BaAgBi (P6_3/mmc, no. 194) by DFT-r2SCAN → elastic shear modulus 24 GPa, Young's modulus 60 GPa
Gd2RuGe2 (C2/m) by DFT-r2SCAN → elastic shear modulus 55.9 GPa, Young's modulus 140 GPa
Cr4CN3 (P-6m2) by DFT-PBE → elastic shear modulus 252 GPa, Young's modulus 611 GPa
CsMg4Bi3 (P4/mmm, no. 123) by r2SCAN+rVV10 → elastic shear modulus 16 GPa, Young's modulus 40 GPa
Ni9Al2O12 (C2/m, no. 12) by r2SCAN+U → elastic shear modulus 109 GPa, Young's modulus 277 GPa
delafossite silver ferrite (R-3m, no. 166) by DFT-r2SCAN → elastic shear modulus 38 GPa, Young's modulus 106 GPa
Tl2SrSnTe4 (I-42m, no. 121) by r2SCAN+rVV10 → elastic shear modulus 5 GPa, Young's modulus 13 GPa
Pd4AuHg2Sn (P4/mmm, no. 123) by DFT-r2SCAN → elastic shear modulus 29 GPa, Young's modulus 82 GPa
KNaZnTe2 (C2/m, no. 12) by DFT-PBE → elastic shear modulus 5.5 GPa, Young's modulus 15 GPa
β-BaZn2As2 (I4/mmm) by DFT-r2SCAN → elastic shear modulus 28 GPa, Young's modulus 71 GPa
KCaF3 (Pnma) by DFT-r2SCAN → elastic shear modulus 24 GPa, Young's modulus 63 GPa
YbNiIn2 (Cmcm, no. 63) by DFT-r2SCAN → elastic shear modulus 34 GPa, Young's modulus 89 GPa
Th5C3H4 (Immm, no. 71) by DFT-r2SCAN → elastic shear modulus 66 GPa, Young's modulus 166 GPa
rutile titanium dioxide (P4_2/mnm, no. 136) by DFT-r2SCAN → elastic shear modulus 120 GPa, Young's modulus 307 GPa; vs experiment: shear modulus 109.48 GPa (rutile, single crystal, 298 K, Hill average from single-crystal constants, Brillouin scattering), Young's modulus 290 GPa (rutile)
full-Heusler Co2ZrGa (Fm-3m, no. 225) by DFT-PBE → elastic shear modulus 70.4 GPa, Young's modulus 185 GPa
K4SrU3O12 (Im-3m, no. 229) by r2SCAN+rVV10 → elastic shear modulus 49 GPa, Young's modulus 129 GPa